| Formula | Symmetry | Case | Theory | Remark | Result |
|---|---|---|---|---|---|
| surface reaction Ta(CH3O)5(NH)* → Ta(CH3O)4(NH)* + CH3O* on the N termination of ε-phase TaN(10-11) | - | - | rev-vdW-DF2 | this method missed its lab check | activation barrier from the adsorbed reactant 0.10 eV |
| bixbyite In2O3 | Ia-3 | Ga on In's site next to Mo on In's site, charge +3, on the In site with 6 O at 2.13 to 2.23 Å, atom: Mo with 6 O at 1.81 to 2.17 Å, part of the defect | HSE06 ΔSCF on r2SCAN geometries | such values missed their lab check, which had only other elements | core-level Mo 3d binding-energy shift (relative to Mo on In's site at charge +3) -0.11 eV |